First-principles data

Calculations on the (110) surface plane of cubic Na3Cu3As2S6 in I-43m, #217 with DFT-r2SCAN (remark: perhaps lowered by a distortion) yield a surface energy per unit area of 0.3 J m⁻².